{"compound": "Fe₇Ni₂ intermetallic", "space_group": "P3̄m1", "system": "+2.4% (0001) biaxial strain", "method": "HSE", "calculated band gap Eg [eV]": 0.00}